Simulation summary

| compound | space group | system | method | E(1+/0) - E_VBM [eV] | E_CBM - E(1+/0) [eV] | E(0/1-) - E_VBM [eV] | E_CBM - E(0/1-) [eV] |
|---|---|---|---|---|---|---|---|
| PtNa₂H₆ | #225 | native H interstitial | DFT-HSE06 | 3.26 | 1.34 | 3.83 | 0.77 |